formula  space group  theory  remark  highest-frequency Γ mode without LO–TO splitting [1/cm]
Na2Zn7Al  P-4m2  SevenNet-0 (machine-learned potential)  without LO-TO splitting  206
LuTe2Tl  P63/mmc  CAM-B3LYP+SOC  without LO-TO splitting  160
BrMgSbTe2  C2/m  PBEsol  without LO-TO splitting  252
AsCo2PdTe  P21/m  SevenNet-0 (machine-learned potential)  without LO-TO splitting  277